Calculated properties

## rhombohedral LaAlO3 (R-3c), Ca on La's site next to N on O's site
HSE06 results
remark: shallow levels aren't counted
lower limit of the stable charge-state range: -2 e

## α-alumina (R-3c, no. 167), complex of Cl on the O site and Hf on the Al site
HSE06 results
remark: the host may rearrange around Cl_O–Hf_Al(-3); some electrons of Cl_O–Hf_Al(-3) may be the host's own; a lower state of Cl_O–Hf_Al(-3) may be missing; shallow levels aren't counted
lower limit of the stable charge-state range: -3 e